Calculated properties

[HSE06-D3(BJ)//r2SCAN+rVV10] otherwise clean AlN(10-10), reaction Cl* + H* → HCl(g) (recombinative desorption) at two top atoms that face each other across a trough (Al-Cl and N-H), 1.23 nm² cell (remark: not checked against measurements): ΔE_rxn (to separated products) = 3.34 eV
[r2SCAN on HSE06 geometries] rutile tin(IV) oxide in P4_2/mnm, No. 136, Co at the Sn position, charge +1, spin 1, about C2v symmetry, nucleus: Co with 6 O at 1.81 to 1.99 Å, part of the defect and with the most spin (remark: not checked against measurements; the ground state is unsure): CQ(⁵⁹Co) = -111 MHz
[r2SCAN+rVV10] amorphous SiO2 with 4.1 OH/nm², band of the twist of CH2 bonded to C and N (mixed with the bend of OH bonded to Si; the higher in wavenumber of 2 such; one mode per cell) at the reacting site after the step O-H* + SiMe3(NC4H8) → O-SiMe2(NC4H8)* + CH4, A_cell = 1.5 nm² (remark: one small patch, and a learned potential made the glass; the product may have lower forms): band composition (share of the assigned motion) = 55 %
[DFT-HSE06] monoclinic HfO2 in P21/c, Si on Hf's site next to interstitial H, net spin 1 μB at charge 0 and 0 μB at charge -1 (remark: one charge is never the lowest (negative U); the host also self-traps holes; such energies were too low in their lab check): vertical emission energy for radiative capture of a hole by the defect in charge state -1 = 0.22 eV, vertical photoionisation energy for hole release from charge state 0 = 5.11 eV
[transition-state theory on rev-vdW-DF2//r2SCAN+rVV10] α-Al2O3 (1-102) surface without adsorbates, etch step CHF3(g) → CHF2 (on 1 Al and 1 O) + F (on 1 Al) (CHF3 breaking its C-F bond), 1.22 nm² slab model (remark: not checked against measurements): log10 of the rate of passage through the TS in s⁻¹ per free site from the gas-phase reactant at 1 Torr and 25 °C = -10.6, log10 of the rate of passage through the TS in s⁻¹ per free site from the gas-phase reactant at 1 Torr and 250 °C = -5.6, log10 of the rate of passage through the TS in s⁻¹ per free site from the gas-phase reactant at 1 Torr and 600 °C = -2.7, decadic logarithm of the barrier-crossing rate constant in s⁻¹ from the adsorbed state at 25 °C = -8.5, decadic logarithm of the barrier-crossing rate constant in s⁻¹ from the adsorbed state at 250 °C = 0.6, decadic logarithm of the barrier-crossing rate constant in s⁻¹ from the adsorbed state at 600 °C = 5.5
[LAK on r2SCAN geometries] amorphous Ga-Zn oxide (Ga:Zn = 1:2), O atom (bonded to 2 Ga and 1 Zn; to 2 Ga and 2 Zn without the defect; 3.46 Å from the defect) at an O vacancy with one H 3.9 Å away (charge -1; as H on metal; the missing O was bonded to 1 Ga and 3 Zn; the metals nearest to the vacant site are Zn at 1.5 Å, Zn at 1.6 Å, Zn at 1.8 Å, Zn at 2.0 Å and Zn at 3.3 Å) (remark: such values missed their lab check; a learned potential made the glass; metals trap two of the electrons, and in HSE06 such forms are almost never as stable as charge +1): ¹⁷O C_Q = 4.49 MHz
[DFT-PBEsol] pristine Mo(110) slab, band of the C-C stretch of CH bonded to two C and Mo (mixed with the bend of CH bonded to two C and two Mo; C-C stretch of CH bonded to two C and two Mo; the 2nd highest in wavenumber of 3 such; one mode per cell) at the reacting site after the step C5H5* → C5H4* + H* (earlier: Cp is adsorbed alone), A_cell = 1.1 nm² (remark: the product may have lower forms): mean internuclear distance r of the bonds taking part in the stretch = 1.439 Å
[LAK on r2SCAN geometries] amorphous In-Ga-O with In:Ga = 1:1, In atom (bonded to 5 O at 2.07 to 2.25 Å) (the higher in coupling of 2 such), defect-free quenched configuration #8 (remark: such values missed their lab check, which had only other elements; a learned potential made the glass): QCC C_Q for In-115 = 300 MHz
[r2SCAN+rVV10//rev-vdW-DF2] elementary step Al(CH3)Cl2* + * → AlCl2* + CH3* on Co(0001) (remark: this method puts whole depositions too far uphill; a bond is so stretched that an adsorbate may be little more than its pieces): reaction energy with each species adsorbed separately = 0.07 eV
[r2SCAN+rVV10] β-Si3N4(0001) with NH2 and NH coverages of 6.0 and 6.0 nm⁻², gain peak (mostly the bend of NH bonded to two Si) in the infrared difference spectrum (after less before, reacting groups only, field normal to the surface, 20 cm-1 line width) of the step N-H* + SiMe3Cl → N-SiMe3* + HCl, A_cell = 1.5 nm² (remark: such values missed their lab check in r2SCAN+rVV10; the product may have lower forms): harmonic normal-mode frequency = 1273 1/cm
[DFT-r2SCAN] a-In–Ga–Zn–O with cation ratio In:Ga:Zn = 2:3:1, O atom (bonded to 2 In and 2 Zn; 3.99 Å from the defect) at an O vacancy (charge +2; the missing O was bonded to 1 In, 2 Ga and 1 Zn; nearest metals Zn at 2.2 Å, Ga at 2.3 Å, Ga at 2.3 Å, In at 2.5 Å and Ga at 3.3 Å) (remark: not checked against measurements; a learned potential made the glass; includes a lasting rearrangement of the glass; without the cell's charged background, about 0.2 eV higher per unit of positive charge; with the core hole its sign may differ): O 1s binding energy shift without final-state effects, relative to the O average in the defect-free film = -0.28 eV, defect-induced initial-state shift in the O 1s binding energy of the same atom = -0.22 eV
[optB88-vdW//rev-vdW-DF2] reaction Ir(MeCp)(cod)* → Ir(cyclo[CCH2CH2CHCHCH2CH2CH])(MeCp)* + H* on Ir(111) precovered with 3.7 N per nm², 1.61 nm² cell, cod: 1,5-cyclooctadiene (remark: the same calculation in rev-vdW-DF2 missed its lab check on clean surfaces' barriers; an adsorbate's ring lies on the surface, and has nearly left its metal): reverse barrier referenced to the products adsorbed separately = 2.40 eV
[DFT-HSE06] germanium (Ge), substitutional Cd atom, most stable geometry for each charge state: formation energy relative to the unstrained crystal at -1.5% hydrostatic volume strain, defect charge 0 = 77 meV, formation energy relative to the unstrained crystal at +1.5% hydrostatic volume strain, defect charge 0 = -77 meV, ΔEf at -2% biaxial strain in the (001) plane, lowest-energy defect orientation, q = 0 = -12 meV, formation energy at +1% strain under [110] uniaxial stress relative to the unstrained crystal, charge state 0, energetically most favourable orientation = -80 meV
[PBEsol on HSE06 geometries] zirconium(IV) silicate (ZrSiO4) in I4_1/amd, No. 141, vacancy-vacancy pair (V_O–V_O), charge -3, spin 1/2, about C1 symmetry, nucleus: Zr with 6 O at 2.20 to 2.68 Å and 1 Zr at 3.09 Å, with the most spin: Voronoi spin population of the atom = 0.486 electrons
[RPBE on rescaled rev-vdW-DF2 geometries] Rh_Ru in the first atomic plane of stepped Ru(10-15) (remark: the same calculation in rev-vdW-DF2 missed its lab check on pure metals): substitutional energy of Rh at the Ru site (μ_Rh and μ_Ru from the pure solids) = -0.45 eV, E_seg (vs. equivalent site 3.9 Å deep, negative when this site is preferred) = -0.44 eV
[DFT-r2SCAN] cadmium(II) selenide (CdSe) in P6_3mc, No. 186, B4 structure, fully relaxed (pure) shear in the (10-10)[-12-10] system: ε⊥ (normal to the slip plane) at shear strain γ = 21% = 2.5 %, ε⊥ (normal to the slip plane) at shear strain γ = 24.5% = 3.0 %, ε⊥ (normal to the slip plane) at shear strain γ = 28% = 3.4 %, ε⊥ (normal to the slip plane) at shear strain γ = 31.5% = 3.7 %, ε⊥ (normal to the slip plane) at shear strain γ = 35% = 3.9 %
[DFT-r2SCAN] amorphous Ga-Zn-O with Ga:Zn = 1:1, Ga atom (neighbours O at 1.83 and 1.89 Å; H at 1.56 Å; nearest metal Zn at 2.54 Å; 1.56 Å from the defect) with the most spin in its sphere at an O vacancy with one H 2.5 Å away (charge 0; as H on metal; the missing O was bonded to 1 Ga and 2 Zn; the metals nearest to the vacant site are Ga at 1.6 Å, Zn at 1.7 Å, Zn at 2.3 Å, Ga at 3.2 Å and Ga at 3.4 Å) (remark: a learned potential made the glass; this form is never the stable one in HSE06): s-like net spin within the atom's PAW radius = 0.036 electrons, p-orbital spin population in the atom's PAW sphere = 0.114 electrons, local d spin magnetization in the PAW sphere = 0.013 electrons
[RPBE on r2SCAN geometries] AlOs in Pm-3m, No. 221, vacancy-mediated Ti diffusion, Al sublattice, paired with V_Al, rich limits at the elemental references or the onset of spontaneous vacancy formation, other compounds not considered (remark: the same calculation in r2SCAN missed its lab check; diffusion in real samples may be far faster): activation energy of diffusion with equilibrium vacancies, Os-rich = 6.16 eV, activation energy of diffusion with equilibrium vacancies, Al-rich = 6.89 eV
[r2SCAN on HSE06 geometries] monoclinic zirconium(IV) oxide, Nb-N pair (Nb_Zr–N_O), charge +1, spin 1/2, on the O site with 3 Zr at a mean 2.09 Å, about C1 symmetry, nucleus: Zr with 6 O at 2.06 to 2.25 Å and 1 N at 2.19 Å, 2.19 Å from the atom with the most spin (remark: hardly checked against measurements for such a metal; this charge is never the stable one; the isotropic part is numerically unsure by about 3 MHz; the isotropic part lacks core polarization; in a test radical the isotropic part was over 25% off the all-electron value): ⁹¹Zr Fermi contact term A_iso = 12.2 MHz
[LAK on r2SCAN geometries] amorphous In-Zn-O with In:Zn = 1:5, O atom (bonded to 1 In and 3 Zn; 3.91 Å from the defect) at interstitial H (charge +1; as a hydroxyl; nearest metals Zn at 2.3 Å, Zn at 2.4 Å, Zn at 2.6 Å, Zn at 2.7 Å and Zn at 2.8 Å) (remark: such values missed their lab check; a learned potential made the glass; includes a lasting rearrangement of the glass): ¹⁷O C_Q = -2.95 MHz
[DFT-r2SCAN] amorphous In-Ga-O with In:Ga = 3:1, O atom (bonded to 2 In and 2 Ga; 3.32 Å from the defect) at interstitial H (charge -1; as H on metal; nearest metals In at 1.9 Å, In at 1.9 Å, In at 2.4 Å, In at 3.1 Å and In at 3.2 Å) (remark: not checked against measurements; a learned potential made the glass; usually not the lowest form at this charge; without the cell's charged background, about 0.2 eV higher per unit of positive charge; with the core hole its sign may differ): O 1s binding energy shift without final-state effects, relative to the O average in the defect-free film = -0.15 eV, defect-induced initial-state shift in the O 1s binding energy of the same atom = 0.02 eV
[DD-r2SCAN] zircon-type hafnium(IV) silicate, Sb at the Hf position, N↑ − N↓ equivalent to 1 μB at q = -4 and 0 μB at q = -5 (remark: one charge is never the lowest (negative U); it has rearranged away from the named sites; an unsure charge correction; such values missed their lab check): Franck–Condon shift dFC in charge state -4, from the geometry of charge state -5 = 1.29 eV, Huang–Rhys factor S for relaxation in charge state -4 from the geometry of charge state -5 = 36, ħω_eff, charge state q = -4, along the -4/-5 configuration coordinate = 30 meV, Franck–Condon shift dFC in charge state -5, from the geometry of charge state -4 = 1.28 eV, Huang–Rhys factor S for relaxation in charge state -5 from the geometry of charge state -4 = 35, ħω_eff, charge state q = -5, along the -4/-5 configuration coordinate = 31 meV
[RPBE + defect scattering theory] rhodium monosilicide (RhSi) in P2_13, No. 198, vacancy-C pair (V_Rh–C_i), in a hole beside the vacant site (remark: not checked against measurements; only the initial slope, as a whole at.% may add far less): residual resistivity per atomic percent in the dilute limit = 561 μΩ cm per at.%
[LAK on r2SCAN geometries] amorphous In-Ga-O with In:Ga = 2:1, Ga atom (bonded to 4 O at 1.79 to 1.89 Å), defect-free quenched configuration #3 (remark: such values missed their lab check; a learned potential made the glass): C_Q(⁷¹Ga) = -22.4 MHz